YCr(BO3)2 (R-3)
functional: Boltzmann equation in r2SCAN+U
wave-like tunneling fraction of the lattice thermal conductivity at 300 K from the Boltzmann transport equation with r2SCAN+U: 2.52 %
r2SCAN+U BTE mode-averaged phonon linewidth normalized by frequency at 300 K: 1.16 %

calcium copper oxide Ca2CuO3 (Immm)
functional: Boltzmann equation in r2SCAN+U
wave-like tunneling fraction of the lattice thermal conductivity at 300 K from the Boltzmann transport equation with r2SCAN+U: 3.74 %
r2SCAN+U BTE mode-averaged phonon linewidth normalized by frequency at 300 K: 2.08 %

V2SiO5 (Fddd)
functional: Boltzmann equation in r2SCAN+U
wave-like tunneling fraction of the lattice thermal conductivity at 300 K from the Boltzmann transport equation with r2SCAN+U: 6.87 %
r2SCAN+U BTE mode-averaged phonon linewidth normalized by frequency at 300 K: 1.42 %

ilmenite-type MnSnO3
functional: Boltzmann equation in r2SCAN+U
wave-like tunneling fraction of the lattice thermal conductivity at 300 K from the Boltzmann transport equation with r2SCAN+U: 4.00 %
mean phonon Γ/ω (r2SCAN+U, 300 K): 1.9 %

GaCrTeO6 (P42nm)
functional: Boltzmann equation in r2SCAN+U
wave-like tunneling fraction of the lattice thermal conductivity at 300 K from the Boltzmann transport equation with r2SCAN+U: 1.14 %
r2SCAN+U BTE mode-averaged phonon linewidth normalized by frequency at 300 K: 0.77 %

PbCuAsO4 (P-1)
functional: Boltzmann equation in r2SCAN+U+rVV10
wave-like tunneling fraction of the lattice thermal conductivity at 300 K from the Boltzmann transport equation with r2SCAN+U: 10.11 %
minimum over directions of the lattice thermal conductivity κl at 300 K from Boltzmann transport using r2SCAN with a Hubbard U correction: 1.33 W m⁻¹ K⁻¹
lattice thermal conductivity anisotropy κ_max/κ_min at 300 K (r2SCAN+U, BTE): 1.95
r2SCAN+U BTE mode-averaged phonon linewidth normalized by frequency at 300 K: 2.69 %
Tr(κph)/3 at 300 K from the phonon Boltzmann equation at the r2SCAN+U level: 1.84 W m⁻¹ K⁻¹

protactinium vanadium oxide PaVO5 (C2/c)
functional: Boltzmann equation in r2SCAN+U
wave-like tunneling fraction of the lattice thermal conductivity at 300 K from the Boltzmann transport equation with r2SCAN+U: 16.14 %
lattice thermal conductivity anisotropy κ_max/κ_min at 300 K (r2SCAN+U, BTE): 3.65
minimum over directions of the lattice thermal conductivity κl at 300 K from Boltzmann transport using r2SCAN with a Hubbard U correction: 0.88 W m⁻¹ K⁻¹
r2SCAN+U BTE mode-averaged phonon linewidth normalized by frequency at 300 K: 5.32 %
mean phonon thermal conductivity κph at 300 K calculated using r2SCAN with a Hubbard U correction: 2.30 W m⁻¹ K⁻¹

SrLaMnNbO6 (Pc)
functional: Boltzmann equation in r2SCAN+U
wave-like tunneling fraction of the lattice thermal conductivity at 300 K from the Boltzmann transport equation with r2SCAN+U: 18.00 %
r2SCAN+U BTE mode-averaged phonon linewidth normalized by frequency at 300 K: 3.50 %